Simulation summary

| Crystal | Space group | System | Method | Remark | Result |
|---|---|---|---|---|---|
| amorphous InGaZnO4 | - | In atom (bonded to 5 O at 2.06 to 2.20 Å), defect-free, quenched sample 5 | r2SCAN with semicore states | such values missed their lab check, which had only other elements; a learned potential made the glass; the sign means little, as η is near 1 | indium-115 quadrupolar coupling C_Q 86 MHz |
| removal of the CH3CH(CH2)NC(CH3)NCH(CH3)CH3 ligand from adsorbed Co(CH3CH(CH2)NC(CH3)NCH(CH3)CH3) on Co(0001) to form Co* + CH3CH(CH2)NC(CH3)NCH(CH3)CH3* | - | - | RPBE//rev-vdW-DF2 | this method puts whole depositions too far uphill | ΔEr (each adsorbed species calculated separately) 0.35 eV |
| monoclinic O2Zr | P21/c, monoclinic | oxygen-site sulfur (SO), charge state +2, at the O site coordinated by 3 Zr at 2.05–2.16 Å | r²SCAN | such values missed their lab check | initial-state shift in O 1s core-electron binding energy (ΔCEBE) from its perfect-crystal value, for a single atom 4.3 Å from the defect center 0.52 eV; initial-state shift in O 1s core-electron binding energy (ΔCEBE) from its perfect-crystal value, for a single atom 4.6 Å from the defect center 0.52 eV |
| an adatom of H on free-standing monolayer 1T-SnSe2 | - | - | dielectric-dependent range-separated hybrid r2SCAN | depends on the cell's size; such values missed their lab check | acceptor level (0/-) above Ev 2.01 eV; acceptor level (0/-) below Ec 0.35 eV; position of the 0/-1 defect transition level relative to E_vac -5.03 eV |
| layered hexagonal (held flat) GaN with Mg on 12.5% of the cation sites and Si on 12.5% of the cation sites | - | stress-free, one quasi-random Ga36Mg6Si6N48 cell | LDA | not checked against measurements | lattice constant a 3.293 Å; lattice constant c 4.510 Å |
| Sn_In-H complex near the amorphous Al2O3/bixbyite In2O3(001) interface | - | 0.9 Å inside the bixbyite In2O3 layer, measured from interface 1 | TASK | one site in one model; a metastable level in HSE06; the passivant doesn't stay bonded at the defect; its depth differs with its charge; the same calculation in HSE06 missed its lab check | ε(+1/0) above EV of bixbyite In2O3 1.14 eV |
| amorphous In-Ga-Zn oxide (In:Ga:Zn = 5:1:3) | - | In atom (bonded to 6 O; to 5 O without the defect; 3.82 Å from the defect) at interstitial H (charge -1; as H on metal; nearest metals In at 1.9 Å, In at 2.1 Å, Ga at 2.2 Å, Zn at 3.0 Å and Zn at 3.1 Å) | r²SCAN | such values missed their lab check, which had only other elements; a learned potential made the glass; usually not the lowest form at this charge | indium-115 quadrupolar coupling C_Q -172 MHz; EFG asymmetry parameter η 0.62 |
| the gas-phase dissociative electron attachment e⁻ + Ga(GeH3)Cl2 → GaCl2⁻ + GeH3 | - | - | r2SCAN-D4//ωB97X-D3(BJ) | not checked against measurements | thermodynamic threshold energy at 0 K -0.24 eV |
| metal-ferroelectric-metal stack of (001)-oriented P4mm PbTiO3 and Ir(001) electrodes at zero bias | - | 17 cation planes thick, ending in PbO, fcc Ir strained to fit the film, abrupt single-domain model, planes counted from the interface that the polarization points away from | r2SCAN+rVV10 | not checked against measurements | plane-resolved DOS at E = EF in cation plane no. 13 8.4e-05 per eV per cation; plane-resolved DOS at E = EF in cation plane no. 14 0.00083 per eV per cation; plane-resolved DOS at E = EF in cation plane no. 15 0.0022 per eV per cation; plane-resolved DOS at E = EF in cation plane no. 16 0.014 per eV per cation; plane-resolved DOS at E = EF in cation plane no. 17 0.082 per eV per cation |
| dissociative electron attachment to gas-phase CoCl2(OH) yielding CoCl(OH)⁻ + Cl | - | - | r2SCAN-D4//ωB97X-D3(BJ) | not checked against measurements | thermodynamic threshold energy at 0 K 0.76 eV |
| Al(CH3CH(CH2)CH3)2* + IrF6* → Al(CH3CH(CH2)CH3)2F* + IrF5* on the Al/Ir-terminated IrAl(110) surface | - | - | r2SCAN+rVV10//rev-vdW-DF2 | this method puts whole depositions too far uphill; the surface itself rearranges; a bond is so stretched that an adsorbate may be little more than its pieces | ΔEr (each adsorbed species calculated separately) -2.88 eV |
| Al(CH3CH(CH2)CH3)Cl adsorbed on Al/Sc-terminated Al3Sc(111) | - | - | rev-vdW-DF2 | - | sum of net atomic Bader charges over the adsorbate -0.41 e; work function change upon adsorption at one adsorbate per 1.16 nm² -0.15 eV; maximum harmonic vibrational wavenumber of the adsorbate 3004 cm-1 |
| amorphous Si3N4 with 4.3 NH2 and 4.3 NH per nm² | - | reaction N-H* + Hf(OiPr)4 → N-Hf(OiPr)3* + iPrOH (Hf(OiPr)4 = tetraisopropoxohafnium) at a full inhibitor layer of acetylacetone (enol) (bound by Hacac + NH2* → C5H7O2* + NH3; 3.4 per nm²), less one molecule per cell,, 1.16 nm² cell | ωB97M-V//r2SCAN+rVV10 | not checked against measurements; its edge-sharing tetrahedra may be unusually reactive; one patch of a glass that a learned potential made; the slab has a lower form | reaction energy from the separated reactants to the separated products 0.66 eV |
| diamond cubic Si | - | complex of interstitial oxygen and interstitial fluorine (O_i–F_i), charge +1, C1 but nearly Cs symmetry, local vibrational mode: the 3rd highest of 3, mainly a stretch of Si-F | HSE06 at r2SCAN's lattice | - | harmonic vibrational frequency (64-site supercell, single k-point) 605 cm-1 |
| lone Mg atom on a substrate-free h-BN monolayer with a four-atom hole left by taking out one N and its three nearest neighbours | - | relaxed adsorption geometry | r2SCAN+rVV10 | - | electrons lost by Mg according to Bader charge analysis 1.76 e; Hirshfeld spin moment of Mg 0.00 Bohr magnetons; net spin magnetization 4 Bohr magnetons; nearest-neighbour Mg–N distance 2.15 Å |
| Rh | Fm-3m, cubic | free-standing (100) slab, 0.76 nm thick,, slab of 4 atomic layers, ordered N adlayer (6.9 atoms/nm²) on the top surface | RPBE on rescaled r2SCAN geometries | - | N(EF) per atom of the conductor 1.59 states/(eV atom) |
| NaCl | Fm-3m | (110) surface, 15.8 Å slab, relaxed in the 1×1 cell, cut between atomic planes 1.98 Å apart, with Na and Cl outermost on both sides, for the Na atom 1.90 Å below the outermost atom | r²SCAN | - | outward relaxation relative to the bulk-terminated position 0.08 Å; lateral displacement relative to the bulk-terminated position 0.00 Å; net Bader charge 0.87 e; shortest Na-Cl interatomic distance 2.744 Å |
| NiSi2 | - | (113) facet, fluorite structure, unreconstructed, vicinal to (111), terraces terminated by a complete Si-Ni-Si trilayer, third most stable edge termination in PBEsol at mid-range chemical potentials, lowest-coordinated atom 4-fold Ni, Si deficit of 1 per period relative to bulk plus terraces | GGA-PBEsol | not checked against measurements | surface energy σ (chemical potentials midway between the pure elements' limits) 1.8 J/m² |
| one Ta atom on free-standing pristine monolayer 1H-MoSe2 | - | - | r2SCAN+rVV10 | not checked against measurements; the top is a crossing of two electronic states; a trap on the path costs more to leave; the highest hop lies on one face, not in the crossing | ΔE‡ for passage through the sheet, relative to the landing site 0.39 eV |
| a-InGaZnO (In:Ga:Zn = 1:2:1) | - | Ga atom (bonded to 4 O; 2.85 Å from the defect) at an O vacancy holding two H (charge +2; as one H on metal and a hydroxyl; the missing O was bonded to 1 In, 2 Ga and 1 Zn; nearest metals Zn at 1.8 Å, In at 2.0 Å, Ga at 2.4 Å, Ga at 2.8 Å and Ga at 3.2 Å) | LAK on r2SCAN geometries | such values missed their lab check; a learned potential made the glass; includes a lasting rearrangement of the glass | ⁷¹Ga quadrupolar coupling constant C_Q 17.1 MHz |
| gas-phase EI fragmentation CF2=CH + e⁻ → [F]⁺ + C2HF + 2e⁻ | - | parent molecule: 2,2-difluorovinyl radical | CCSD(T)//ωB97X-D3(BJ) | not checked against measurements | thermodynamic threshold energy at 0 K 19.96 eV |
| amorphous In-Ga-Zn oxide (In:Ga:Zn = 2:3:1) | - | Ga atom (bonded to 5 O; 2.35 Å from the defect) at interstitial H (charge -1; as a hydroxyl; nearest metals Ga at 2.3 Å, Ga at 2.4 Å, Ga at 2.5 Å, In at 2.5 Å and In at 2.8 Å) | HSE06 on r2SCAN geometries | such values missed their lab check; a learned potential made the glass; it may ionize in a larger cell; metals trap two of the electrons, and in HSE06 such forms are almost never as stable as charge +1; the sign means little, as η is near 1 | ⁷¹Ga quadrupolar coupling constant C_Q 9.2 MHz |
| F-for-O substitution in amorphous In-Ga oxide with 1 In to every 1 Ga | - | charge -1, as a fluoride ion, with two electrons trapped near it, with F bonded to Ga at 1.92 Å, In at 2.19 Å | r²SCAN | a learned potential made the glass; the ion has left its site, so it's more like an interstitial near a neutral vacancy | highest harmonic LVM wavenumber of the defect in a rigid host 468 cm-1; atoms-in-molecules (AIM) charge on that fluorine atom -0.81 e |
| bare (110) face of tungsten | - | reaction [C2H3N3]* + Mo(CO)6 → [C2H3N3]Mo(CO)5* + CO at a full inhibitor layer of 1,2,4-triazole (bound by triazole → C2H3N3*; 2.7 per nm²), 1.48 nm² supercell, gas pressure 10 Pa | transition-state theory on optB88-vdW//r2SCAN+rVV10 | not checked against measurements; with estimated vibrations | log10(net TOF / s⁻¹) at 150 °C, without competing reactions 4.2; log10(net TOF / s⁻¹) at 250 °C, without competing reactions 3.9; log10(net TOF / s⁻¹) at 350 °C, without competing reactions 3.7 |
| adsorbate reaction HCl* + O* ⟶ OH* + Cl* on the (111) surface of copper | - | - | harmonic transition-state theory on RPBE//rev-vdW-DF2 | - | log10(kf/s⁻¹) at 200 °C, per site at unit coverages 10.9; log10(kf/s⁻¹) at 300 °C, per site at unit coverages 11.1; log10(kf/s⁻¹) at 400 °C, per site at unit coverages 11.3; log10(k_rev/s⁻¹) at 300 °C, per site at unit coverages 1.9 |
| dissociative ionization of gaseous CF3CF2CH3 to C2F5⁺ + CH3 + 2e⁻ by electron impact | - | parent molecule: 1,1,1,2,2-pentafluoropropane | B2GP-PLYP-D3(BJ)//ωB97X-D3(BJ) | this method's mean absolute error is over its lab check's limit | thermodynamic threshold energy at 0 K 13.43 eV |
| Si(CH3)3-OSi(CH3)3(aq) hydrolysis via Si–O scission | - | direct reaction in pure water with 3 more waters included explicitly, no intermediate adduct | r2SCAN-D4/SMD//B3LYP-D4 | this method missed its lab check; the change with temperature is unreliable | log10 of the per-bond transition state theory rate in s⁻¹ at 80 °C in pure H2O -10.9; log10 of the per-bond transition state theory rate in s⁻¹ at 160 °C in pure H2O -8.4 |
| aminated monoclinic HfO2(001), with 3.8 bridging NH2 and 3.8 bridging OH per nm² | - | etch step *Hf + *OH + HBr(g) → *Hf-Br + H2O(g) (HBr turning OH into H2O), 1.06 nm² cell | rev-vdW-DF2//r2SCAN+rVV10 | not checked against measurements; a lower path may exist; the surface is metastable, as it has a lower form | intrinsic activation energy (relative to the adsorbed reactant) 0.11 eV; ETS − E_separated reactants -0.17 eV |
| gaseous S(OH)2 | - | name: dihydroxosulfur | ωB97X-D3(BJ) | - | central atom–ligand distance d(S–O) 1.638 Å; O–S–O angle 103 ° |
| MgO | Fm-3m, cubic | oxygen-site carbon (CO), defects of charge -2, ignoring scattering from mobile carriers | r2SCAN + T-matrix and Boltzmann transport | this method missed its lab check on dopants that give free carriers; the defect's scattering is probably a little low | critical defect density nc for a 10% loss of lattice thermal conductivity (LTC) at 300 K 6.1e+19 cm^-3 |
| alpha-Ga2O3 | R-3c, rhombohedral | gallium-site zinc (ZnGa), q = -1, defect density 1×10²⁰ cm⁻³, without phonon-carrier scattering, orientational average | HSE06 (partly with r2SCAN force constants) + T-matrix and Boltzmann transport | the same calculation in r2SCAN missed its lab check on dopants that give free carriers; the defect's scattering is probably a little low | κph at T = 200 K 24.0 W/m-K; κph at T = 400 K 10.4 W/m-K; κph at T = 600 K 6.82 W/m-K |
| gaseous W(NO) | - | name: nitrosyltungsten | CCSD(T)//ωB97X-D3(BJ) | not checked against measurements; a ground state's spin is unsure | IP_vert 8.11 eV; adiabatic ionization potential 8.06 eV; EA_vert 1.88 eV; adiabatic electron affinity 1.96 eV; anion vertical electron detachment energy (VEDE) 1.96 eV |